Computed values

Formula, Space group, System, Theory, Remark, Surface energy γ [J/m2]
RbLi2AcBi2, P-3m1, "(11-20) surface, 9.8 Å film", DFT-PBEsol, -, 0.54
Ni3Te2Se4, C2/m, "(110) surface plane, slab thickness = 7.2 Å", HSEsol, doubtful: it includes the strain energy of another functional's geometry, 0.79
In3AlN3P, Cm, "(010) surface plane, slab thickness = 7.1 Å", DFT-PBEsol, -, 1.08
Nb4V2Mo3, P-3m1, "(11-20) surface plane, slab thickness = 6.7 Å", vdW-DF-cx, doubtful: it includes the strain energy of another functional's geometry, 3.01
VIrCuGa, F-43m, "(110) surface plane, slab thickness = 6.3 Å", DFT-PBEsol, -, 1.95
Hf2ZrNbN3, R3m, "(11-20) surface plane, slab thickness = 7.9 Å", DFT-PBEsol, -, 2.47
Ba2Ca7, P-31m, "(0001) surface plane, slab thickness = 9.7 Å", DFT-PBEsol, -, 0.50
Ga2Al3As3Sb2, Imm2, "(100) surface plane, slab thickness = 4.1 Å", r2SCAN+SOC, doubtful: it includes the strain energy of another functional's geometry, 0.57
Pd2AuGa2, P4/mbm, "(100) surface plane, slab thickness = 3.6 Å", DFT-r2SCAN, -, 1.24
SrAuAg, Pnma, "(110) surface plane, slab thickness = 7.9 Å", optB88-vdW, doubtful: it includes the strain energy of another functional's geometry, 1.10
YScO4, Cm, "(010) surface plane, slab thickness = 7.1 Å", DFT-r2SCAN, -, 1.37
ScPdGa, Pnma, "(001) surface, 3.7 Å film", DFT-PBEsol, -, 1.85
AlB3As4, R3m, "(11-20) surface plane, slab thickness = 5.2 Å", r2SCAN+SOC, doubtful: it includes the strain energy of another functional's geometry, 1.06
Ir3Cu4Al3, P2/m, "(100) surface plane, slab thickness = 5.6 Å", DFT-HSE06, doubtful: it includes the strain energy of another functional's geometry, 1.93
TaNbMo2, Cmm2, "(010) surface plane, slab thickness = 9.2 Å", DFT (LDA), doubtful: it includes the strain energy of another functional's geometry, 2.85
Co2Al, Cmmm, "(100) surface, 8.0 Å film", optB88-vdW, doubtful: it includes the strain energy of another functional's geometry, 2.27
BaScSn, P4/nmm, "(100) surface plane, slab thickness = 9.9 Å", r2SCAN+rVV10, -, 0.91
BaSrF2, R-3m, "(11-20) surface plane, slab thickness = 6.6 Å", r2SCAN+SOC, -, 0.41
V6Mo, R-3, "(11-20) surface, 5.6 Å film", SCAN+rVV10, doubtful: it includes the strain energy of another functional's geometry, 3.38
Cu2O3, Fdd2, "(010) surface, 14.9 Å film", SevenNet-l3i5 (machine-learned potential), -, 1.00
Sr2FeTaO6, P21/c, "(010) surface plane, slab thickness = 11.2 Å", DFT-r2SCAN, not the ground state, 1.30
CuGaOS, P21/c, "(110) surface, 8.9 Å film", WC, doubtful: it includes the strain energy of another functional's geometry, 0.36
Ag2ClBr, Fmm2, "(100) surface plane, slab thickness = 5.6 Å", AM05, doubtful: it includes the strain energy of another functional's geometry, 0.11
MgYCuP2, P3m1, "(11-20) surface plane, slab thickness = 16.0 Å", rVV10, doubtful: it includes the strain energy of another functional's geometry, 1.19
RhCu2In, I-4m2, "(100) surface plane, slab thickness = 3.9 Å", DFT-PBEsol, -, 1.56
WAg, Cmme, "(100) surface plane, slab thickness = 4.7 Å", DFT-HSE06, doubtful: it includes the strain energy of another functional's geometry, 1.72
LaCoN3, C2/m, "(010) surface, 8.0 Å film", PET-MAD-S 1.6+D3(BJ) (machine-learned potential), -, 1.04
SnHg3S4, I-42m, "(100) surface plane, slab thickness = 15.0 Å", r2SCAN+SOC, doubtful: it includes the strain energy of another functional's geometry, 0.21
YHfNi2Al4, Amm2, "(010) surface plane, slab thickness = 4.1 Å", PET-OMat-S (machine-learned potential), -, 1.62
Ge5Si3C2, Imm2, "(010) surface plane, slab thickness = 3.6 Å", r2SCAN+SOC, doubtful: it includes the strain energy of another functional's geometry, 0.86
Ta4Mo, I4/mmm, "(101) surface plane, slab thickness = 9.5 Å", PET-OMAD-S (machine-learned potential), -, 3.03
NdCo2B2, I4/mmm, "(100) surface plane, slab thickness = 3.5 Å", rMS-RPBEl, doubtful: it includes the strain energy of another functional's geometry, 2.74